Within MACE-MPA-0 (machine-learned potential), MgSiO3 (Pbcn) (under biaxial strain of -3% in the (010) plane) is found to have an elastic strain energy of 14.39 meV per atom and a mean in-plane stress σ∥ (positive = tensile) of -7.103 GPa.
Within DFT-LDA, ordered AlAs0.5Sb0.5 (R3m) (under biaxial strain of +0.8% in the (10-10) plane) is found to have an elastic strain energy of 1.298 meV per atom and a mean in-plane stress σ∥ (positive = tensile) of 1.019 GPa.
stannite Cu2ZnSnSe4 (biaxially strained by +1.5% in the (100) plane, cell otherwise fixed) was studied in HSEsol (remark: doubtful: it includes the strain energy of another functional's geometry), where its elastic strain energy equals 19.86 meV per atom.
Within PW91, In2NAs (Pmn2_1) (under biaxial strain of +3.6% in the (001) plane) (remark: doubtful) is found to have an elastic strain energy of 21.23 meV per atom.
ordered Sn0.2Ge0.4Si0.4 (Cm) (under biaxial strain of +1.5% in the (001) plane) was studied in r²SCAN, where its elastic strain energy equals 4.708 meV per atom and its mean in-plane stress σ∥ (positive = tensile) equals 2.155 GPa.
ordered Ta0.5Nb0.5As0.5P0.5 (Imm2) (biaxially strained by -3.6% in the (010) plane, cell otherwise fixed) was studied in PET-OMAD-S (machine-learned potential), where its elastic strain energy equals 55.58 meV per atom and its mean in-plane stress σ∥ (positive = tensile) equals -16.55 GPa.
Pb2GeS3 (P-3m1) (under biaxial strain of +2.4% in the (0001) plane) was studied in SevenNet-l3i5 (machine-learned potential), where its elastic strain energy equals 6.866 meV per atom and its mean in-plane stress σ∥ (positive = tensile) equals 1.849 GPa.
Within rigid-ion Morse (force field), ordered BaZr0.5Ti0.5O3 (P4/mmm) (under +2.4% shear between [100] and [001]) is found to have an elastic strain energy of 2.530 meV per atom and a shear stress of 2.441 GPa.
ordered Sc0.75In0.25N (C2/m) (under biaxial strain of +2% in the (001) plane) was studied in SevenNet-0 (machine-learned potential), where its elastic strain energy equals 9.188 meV per atom and its mean in-plane stress σ∥ (positive = tensile) equals 6.092 GPa.
ordered Sr0.5Ca0.5RuO3 (Amm2) (under uniaxial strain of +0.8% in the [001] direction) was studied in GGA-PBEsol, where its elastic strain energy equals 0.254 meV per atom and its uniaxial stress (+ tensile, − compressive) equals 1.280 GPa.
ordered Si0.5Ge2.5N4 (Pm) (under uniaxial strain of -0.75% in the [001] direction) was studied in r2SCAN+D3(BJ)-ATM, where its elastic strain energy equals 0.501 meV per atom and its uniaxial stress (+ tensile, − compressive) equals -1.792 GPa.
Within MACE-MPA-0 (machine-learned potential), NiPt (R-3m) (under uniaxial strain of +2.4% in the [0001] direction) is found to have an elastic strain energy of 6.253 meV per atom and a uniaxial stress (+ tensile, − compressive) of 6.002 GPa.
ordered Na0.5Li0.5C (Imm2) (biaxially strained by +3% in the (010) plane, cell otherwise fixed) was studied in GGA-PBE, where its elastic strain energy equals 3.183 meV per atom and its mean in-plane stress σ∥ (positive = tensile) equals 1.491 GPa.
brookite TiO2 (Pbca) (under biaxial strain of +3% in the (100) plane) was studied in r²SCAN, where its elastic strain energy equals 17.55 meV per atom and its mean in-plane stress σ∥ (positive = tensile) equals 8.395 GPa.
Within PET-OMat-S (machine-learned potential), TaVO5 (Pmn2_1) (under biaxial strain of +1.5% in the (100) plane) is found to have an elastic strain energy of 4.275 meV per atom and a mean in-plane stress σ∥ (positive = tensile) of 3.214 GPa.
Within SevenNet-0 (machine-learned potential), SnSi3 (Pmma) (+4.5% uniaxial strain along [010]) is found to have an elastic strain energy of 10.99 meV per atom and a uniaxial stress (+ tensile, − compressive) of 3.359 GPa.
orthorhombic La2TiO5 (under uniaxial strain of +2.4% in the [100] direction) was studied in GGA-PBEsol, where its elastic strain energy equals 3.180 meV per atom and its uniaxial stress (+ tensile, − compressive) equals 2.899 GPa.
Within PBE+D3(BJ), HfSnSe3Te (Cm) (+3% biaxial strain in the (100) plane, other dimensions held) (remark: doubtful) is found to have an elastic strain energy of 15.33 meV per atom.
Within GGA-PBEsol, ordered Ta0.5Nb0.5P (Pc) (under biaxial strain of -1.5% in the (001) plane) is found to have an elastic strain energy of 9.326 meV per atom and a mean in-plane stress σ∥ (positive = tensile) of -6.429 GPa.
Within PET-OMat-S (machine-learned potential), Si4CGe3 (Amm2) (under uniaxial strain of -1.6% in the [010] direction) is found to have an elastic strain energy of 2.366 meV per atom and a uniaxial stress (+ tensile, − compressive) of -2.370 GPa.
Within GGA-PBE, ordered InP0.5As0.5 (P-4m2) (biaxially strained by +3% in the (001) plane, cell otherwise fixed) is found to have an elastic strain energy of 16.46 meV per atom and a mean in-plane stress σ∥ (positive = tensile) of 3.113 GPa.
MgEu (Pm-3m) (-3% axial strain along [001] at fixed cross-section) was studied in PET-OMat-S (machine-learned potential), where its elastic strain energy equals 2.750 meV per atom and its uniaxial stress (+ tensile, − compressive) equals -0.943 GPa.
Hf2TiNbN4 (Pmmm) (biaxially strained by +2% in the (100) plane, cell otherwise fixed) was studied in PET-OMat-S (machine-learned potential), where its elastic strain energy equals 16.38 meV per atom and its mean in-plane stress σ∥ (positive = tensile) equals 11.24 GPa.
CoNi2Cu2 (R3m) (under biaxial strain of -1% in the (0001) plane) was studied in EAM (force field), where its elastic strain energy equals 2.525 meV per atom and its mean in-plane stress σ∥ (positive = tensile) equals -3.693 GPa.